* antifluorite Na2S (Fm-3m): DFT (PBE) (remark: doubtful: it includes the strain energy of another functional's geometry) energy of formation -1.08 eV/atom; vs experiment: formation enthalpy -372 kJ/mol (cubic, 298 K)
* monoclinic GaP3O9 (Cc): DFT (PBE) energy of formation -2.09 eV/atom